formula, system, functional, remark, chlorine-silicon distance in the activated complex (bond being broken) [angstrom], "abs(ν_imag) at the TS, rigid slab [cm⁻¹]", total net Bader charge of the adsorbed species in the TS geometry [e], zero-point energy contribution to the forward activation barrier [eV]
the reaction SiCl4* → SiCl3* + Cl* on Ni/Si-terminated NiSi(111) precovered with 6.9 CO per nm², 1.16 nm² cell, rev-vdW-DF2, the surface itself rearranges, 2.40, 101, -0.42, -0.03
elementary step SiH₂Cl₂* → SiH₂Cl* + Cl* on the Si termination of NbSi₂(101̄2) at 16.9 nm⁻² Nb precoverage, 1.53 nm² cell, rev-vdW-DF2, the layer has a lower arrangement that the search missed; the surface itself rearranges; the layer is metastable; further bonds break past the saddle, 2.57, 75, -1.32, -0.02